Calculated properties

When GeSiO4 (P21/c) (+0.75% uniaxial strain along [001]) is calculated with PET-MAD-S 1.6+D3(BJ) (machine-learned potential), the energy relative to the unstrained cell is 0.533 meV/atom and the uniaxial stress, positive in tension is 2.659 GPa.